DFT results

Q: What does PET-MAD-S 1.6 (machine-learned potential) give for t-Se (remark: doubtful: it includes the strain energy of another functional's geometry)?
A: The energy relative to the P3121 structure is 1.52 meV/atom.

Q: What does DFT-PBEsol give for TiO$_{2}$ in #154 (remark: doubtful: it includes the strain energy of another functional's geometry)?
A: The energy relative to the P3121 structure is -0.04 meV/atom.